## LiHIBr (Cm)
GGA-PBEsol results
static dielectric constant: 6.4

## delafossite AgAlO2 (R-3m), +1.5% shear strain between [0001] and [11-20]
SG4 results
static dielectric constant: 10.9

## K2NbSbO6 (Fm-3m)
GGA-PBEsol results
static dielectric constant: 22.2

## KScTe2 (P6_3/mmc)
GGA-PBEsol results
remark: doubtful
static dielectric constant: 16.7

## Mg3Cd2ZnS6 (P-4m2)
GGA-PBEsol results
static dielectric constant: 8.0

## Sc2O2S (C2/c)
r²SCAN results
static dielectric constant: 28.2

## Cs2CaBrClI2 (Immm)
GGA-PBEsol results
static dielectric constant: 7.3

## zircon-type BiVO4
r²SCAN results
remark: doubtful: two programs disagree under PBEsol
static dielectric constant: 50.9
expt.: BiVO4 (monoclinic scheelite): static permittivity 68 (ceramic, at microwave frequency)